With transition-state theory on PBEsol with r2SCAN+rVV10's prefactor, we obtain for a single Rh adatom on monolayer MoTe2 (remark: the same calculation in r2SCAN+rVV10 missed its lab check on barriers) an adatom hop rate per path along the easy diffusion direction at 25 °C of 9.2e-05 s⁻¹, an adatom hop rate per path along the easy diffusion direction at 100 °C of 0.23 s⁻¹, an adatom hop rate per path along the easy diffusion direction at 250 °C of 1800 s⁻¹ and an adatom hop rate per path along the easy diffusion direction at 400 °C of 250000 s⁻¹.
With transition-state theory on RPBE with r2SCAN+rVV10's prefactor, we obtain for a single cobalt adatom on Ta(110) whose surface layer is a quarter Zn (remark: not checked against measurements; functionals disagree on its spin; the added element's arrangement is assumed) an adatom hop rate per path along the easy diffusion direction at 25 °C of 0.0068 s⁻¹, an adatom hop rate per path along the easy diffusion direction at 100 °C of 6.7 s⁻¹, an adatom hop rate per path along the easy diffusion direction at 250 °C of 18000 s⁻¹ and an adatom hop rate per path along the easy diffusion direction at 400 °C of 1.4e+06 s⁻¹.
Calculations on a V adatom on Pt(100) with transition-state theory on RPBE with r2SCAN+rVV10's prefactor (remark: the same calculation in r2SCAN+rVV10 missed its lab check on barriers; functionals disagree on its spin) yield an adatom hop rate per path along the easy diffusion direction at 25 °C of 1.8e-10 s⁻¹, an adatom hop rate per path along the easy diffusion direction at 100 °C of 5.9e-06 s⁻¹, an adatom hop rate per path along the easy diffusion direction at 250 °C of 0.86 s⁻¹ and an adatom hop rate per path along the easy diffusion direction at 400 °C of 620 s⁻¹.
With transition-state theory on r2SCAN+rVV10, we obtain for a Re adatom on Au(111) (remark: this method missed its lab check on barriers; only a scale, as the barrier is under 3 kT) an adatom hop rate per path along the easy diffusion direction at 250 °C of 1.3e+11 s⁻¹ and an adatom hop rate per path along the easy diffusion direction at 400 °C of 2.3e+11 s⁻¹.
Calculations on an isolated Bi adatom on the clean, W-terminated WC(0001) surface with transition-state theory on RPBE with r2SCAN+rVV10's prefactor (remark: the same calculation in r2SCAN+rVV10 missed its lab check on barriers) yield an adatom hop rate per path along the easy diffusion direction at 25 °C of 310000 s⁻¹, an adatom hop rate per path along the easy diffusion direction at 100 °C of 6.5e+06 s⁻¹, an adatom hop rate per path along the easy diffusion direction at 250 °C of 2.1e+08 s⁻¹ and an adatom hop rate per path along the easy diffusion direction at 400 °C of 1.5e+09 s⁻¹.
Calculations on a single W adatom on Nb(100) with transition-state theory on r2SCAN+rVV10 (remark: this method missed its lab check on barriers; the program warned about an electronic state) yield an adatom hop rate per path along the easy diffusion direction at 25 °C of 1.8e-10 s⁻¹, an adatom hop rate per path along the easy diffusion direction at 100 °C of 5.5e-06 s⁻¹, an adatom hop rate per path along the easy diffusion direction at 250 °C of 0.69 s⁻¹ and an adatom hop rate per path along the easy diffusion direction at 400 °C of 460 s⁻¹.
Calculations on a Ge adatom on Mg(0001) with transition-state theory on r2SCAN+rVV10 (remark: this method missed its lab check on barriers) yield an adatom hop rate per path along the easy diffusion direction at 25 °C of 9.7e+10 s⁻¹.
With transition-state theory on HSE06//r2SCAN+rVV10, we obtain for a single Au adatom on monolayer WS2 under 1.5% of biaxial tension (remark: the same calculation in r2SCAN+rVV10 missed its lab check on barriers; the prefactor is assumed, and may be tenfold off; only a scale, as the barrier is under 3 kT) an adatom hop rate per path along the easy diffusion direction at 100 °C of 5e+11 s⁻¹, an adatom hop rate per path along the easy diffusion direction at 250 °C of 1.5e+12 s⁻¹ and an adatom hop rate per path along the easy diffusion direction at 400 °C of 3.1e+12 s⁻¹.